The reaction Ru(tmm)(CO)3 → Ru(tmm)(CO)2* + CO (Ru(tmm)(CO)3 = tricarbonyl(trimethylenemethane)ruthenium) at a full inhibitor layer of trimethoxy(phenyl)silane (bound by SiPh(OMe)3 + H* → SiC8H11O2* + CH4O; 2.1 per nm²) on amorphous SiO2 with 4.1 OH/nm² (slab cell with a surface area of 1.45 nm²) was studied in rev-vdW-DF2//r2SCAN+rVV10 (remark: not checked against measurements; one patch of a glass that a learned potential made; the slab has a lower form), where its saddle-point energy relative to the isolated reactants equals 2.09 eV, its surface reaction barrier starting from the adsorbed state equals 2.67 eV, its inhibitor-induced shift in transition-state energy (inhibited minus uninhibited surface, each at its best site) equals 1.01 eV, its energy change of reaction from isolated reactants to adsorbed products equals 1.74 eV and its energy of the separated products relative to the separated reactants equals 1.90 eV.